DFT (PBEsol) predicts that Pd substituting for Ag in Au2AgSn (P4/mmm) (1 in 8) has an energy of substitution of -0.47 eV. HISS predicts that a neutral Sb interstitial in LaMnSbO6 (P312, no. 149) (cell size N_atoms = 27) has a calculated maximum bandgap in the neighbourhood of the Fermi energy of 1.689 eV, a calculated HOMO-LUMO gap of 0.475 eV, a net spin magnetization integrated over the cell of 14 μ_B and a largest atomic spin magnetic moment of 4.188 μ_B.